## loss of one H atom from adsorbed SiH(CH3)3 to the Mo(110) surface, leaving Si(CH3)3* and H*, at an oxygen precoverage of 10.7 atoms per nm², 1.12 nm² cell
harmonic transition-state theory on r2SCAN+rVV10//rev-vdW-DF2 results
remark: the same calculation in rev-vdW-DF2 missed its lab check on clean surfaces' barriers; the layer has a lower arrangement that the search missed; the barrier may be too high, as the path starts above the reactants' lowest state; the saddle has no imaginary mode on a rigid slab; any barrier to entering the layer is left out; may be too fast, as any rise to the separated fragments isn't counted
log10 of the reactive sticking coefficient at 300 °C, neglecting site blocking by the layer: -1.4

## H abstraction from the hfac ligand, Rh(hfac)(CO)2* → Rh(CF3C(O)CC(CF3)O)(CO)2* + H*, on Zn-covered Rh(111) (15.9 nm⁻²), 1.57 nm² cell, hfac: hexafluoroacetylacetonate
harmonic transition-state theory on RPBE//rev-vdW-DF2 results
remark: the barrier may be too high, as the path starts above the reactants' lowest state; may be too fast, as any rise to the separated fragments isn't counted
log10 of the reactive sticking probability at 300 °C: -38.5